Computed values

Task: estimate the HSE06 hybrid DFT result for Pt5Co2Sn in I4/mmm.
Answer: atomic volume 15.2 Å^3/atom